Computed values

* GdV(BO$_3$)$_2$ [R$\bar{3}$, rhombohedral], element: Li: r²SCAN mean binding energy of lithium atoms occupying interstitial voids 1.17 eV/atom, V$_{avg}$ for Li intercalation 1.17 V, volume expansion upon Li insertion 11.7 %, energy above the convex hull of competing phases when fully loaded with lithium 83 meV atom⁻¹, maximum strain on full Li insertion 35.2 %
* CaFeF$_6$ [P$\bar{1}$, triclinic], element: Li: r²SCAN+U mean binding energy of lithium atoms occupying interstitial voids 6.31 eV/atom, V$_{avg}$ for Li intercalation 6.31 V, volume expansion upon Li insertion 6.7 %, lithium atoms accommodated per host formula unit 1, energy above the convex hull of competing phases when fully loaded with lithium 29 meV atom⁻¹
* FeAsO$_4$ [Cmcm, orthorhombic], element: Li: r²SCAN+U mean binding energy of lithium atoms occupying interstitial voids 3.25 eV/atom, V$_{avg}$ for Li intercalation 3.25 V, volume expansion upon Li insertion 9.3 %, lithium atoms accommodated per host formula unit 1, average lithium insertion voltage 3.25 V
* NiCr2O7 [P21], element: Li: r²SCAN+U mean binding energy of lithium atoms occupying interstitial voids 3.44 eV/atom, V$_{avg}$ for Li intercalation 3.44 V, volume expansion upon Li insertion -2.0 %, energy above the convex hull of competing phases when fully loaded with lithium 93 meV atom⁻¹, average lithium insertion voltage 3.44 V
* GdCu$_6$O$_8$Cl [Fm$\bar{3}$m, cubic]: r²SCAN mean binding energy of lithium atoms occupying interstitial voids 2.49 eV/atom, volume expansion upon Li insertion 5.9 %, V$_{avg}$ for Li intercalation 2.49 V, lithium atoms accommodated per host formula unit 1, energy above the convex hull of competing phases when fully loaded with lithium 52 meV atom⁻¹
* MnFeF$_8$ [C2/m, monoclinic], element: Li: r²SCAN+U mean binding energy of lithium atoms occupying interstitial voids 6.68 eV/atom, V$_{avg}$ for Li intercalation 6.68 V, volume expansion upon Li insertion 12.2 %, lithium atoms accommodated per host formula unit 1, energy above the convex hull of competing phases when fully loaded with lithium 53 meV atom⁻¹
* CuNi$_4$O$_8$ [R$\bar{3}$m, rhombohedral], element: Li: r²SCAN mean binding energy of lithium atoms occupying interstitial voids 3.72 eV/atom, V$_{avg}$ for Li intercalation 3.72 V, volume expansion upon Li insertion 1.5 %, lithium atoms accommodated per host formula unit 1, energy above the convex hull of competing phases when fully loaded with lithium 46 meV atom⁻¹
* MnF$_3$ [C2/c, monoclinic], element: Li: r²SCAN+U mean binding energy of lithium atoms occupying interstitial voids 4.08 eV/atom, V$_{avg}$ for Li intercalation 4.08 V, volume expansion upon Li insertion 7.8 %, lithium atoms accommodated per host formula unit 0.5, energy above the convex hull of competing phases when fully loaded with lithium 29 meV atom⁻¹
* CoF$_3$ [C2/c, monoclinic], element: Li: r²SCAN+U mean binding energy of lithium atoms occupying interstitial voids 4.83 eV/atom, V$_{avg}$ for Li intercalation 4.83 V, volume expansion upon Li insertion 5.8 %, lithium atoms accommodated per host formula unit 0.5, energy above the convex hull of competing phases when fully loaded with lithium 38 meV atom⁻¹